First-principles data

crystal	symmetry	functional	optical absorption per unit volume of a small spherical particle in water between 400 and 700 nm [μm²/μm³]	optical absorption per unit volume of a small spherical particle in water between 700 and 1350 nm [μm²/μm³]
orthorhombic Zr$_3$Ga$_4$ intermetallic	No. 63	r²SCAN	13	5.8
monoclinic SrRhPdBi$_2$ intermetallic	No. 11	r²SCAN+rVV10	26	6.3
tetragonal TiPdCd intermetallic	No. 129	r²SCAN	16	4.3
cubic W$_3$Mn intermetallic	No. 223	r²SCAN	10	3.0
triclinic technetium arsenide Tc$_2$As$_3$	No. 2	r²SCAN	7.5	3.3
Ba3SbO	Pm-3m	r²SCAN+rVV10	9.2	23
cubic Sc$_{12}$Cu$_6$Ga intermetallic	No. 204	r²SCAN	24	4.9
cubic Sr$_4$Ag intermetallic	No. 221	r²SCAN	70	7.5
monoclinic Y$_6$C$_2$TeS$_3$	No. 12	r²SCAN	11	13
tetragonal La$_2$AgIn$_7$ intermetallic	No. 99	r²SCAN	12	4.0
triclinic Ag$_2$Ga$_4$Al$_3$ intermetallic	No. 2	r²SCAN	5.7	1.8
orthorhombic platinum boride Pt$_3$B	No. 17	r²SCAN	16	4.6
CaMgNi	P-62m	r²SCAN	19	4.6
tetragonal Mg$_5$Au$_4$Al intermetallic	No. 123	r²SCAN	7.4	1.7
tetragonal Pd$_{12}$PtSn$_3$ intermetallic	No. 123	r²SCAN	15	3.6
hexagonal HfZrAu$_2$Ga$_2$ intermetallic	No. 187	r²SCAN	11	3.5
orthorhombic Sr$_2$PtCuIn$_4$ intermetallic	No. 38	r²SCAN	18	6.0
Y3HgCd3Ga2	P-62m	r²SCAN	13	5.2
monoclinic Zr$_5$O$_2$N$_5$	No. 12	r²SCAN	5.8	9.4
CaYSi3	Cmcm	r²SCAN	18	5.7
Y2Rh9B6	P6/mmm	r²SCAN	16	5.7
cubic ruthenium rhodium gallium silicide RuRhGaSi	No. 216	r²SCAN	13	6.3
long-period superstructure epsilon-Cu$_3$Sn	-	r²SCAN	14	5.9
hexagonal nickel aluminum silicide Ni$_2$AlSi	No. 194	r²SCAN	17	7.8
monoclinic Pd$_2$Pt$_3$Sn$_2$ intermetallic	No. 12	r²SCAN	19	5.3
orthorhombic Al10PrRu2	Cmcm	r²SCAN	9.6	3.3
orthorhombic YPd$_4$Sn intermetallic	No. 55	r²SCAN	20	5.8
CaMg4	Immm	r²SCAN	14	3.0
tetragonal scandium bismuth nitride Sc$_2$BiN	No. 129	r²SCAN	12	5.5
tetragonal Y$_2$MgPd$_9$ intermetallic	No. 123	r²SCAN	11	7.9
PdPt3Au	C2/m	r²SCAN	15	1.8
BaAg2Ga2	P4/nmm	r²SCAN	29	4.3